DFT results

Compound  Symmetry  System  Method  Ground-state Bader charge of O [e]  Defect-induced change in the Bader charge on oxygen [e]
monoclinic HfO2  P21/c  Ca on Hf's site next to a vacancy of O, charge 0, on the O site with 3 Hf at 2.04 to 2.14 Å, atom: O with 2 Hf at 1.97 to 2.06 Å and 1 Ca at 2.19 Å, 2.2 Å from the defect  DFT (r2SCAN)  -1.29  0.00